Computed values

Q: What does HSE06 give for Mg3Se2S (Pm)?
A: The me* is 0.23 m_0.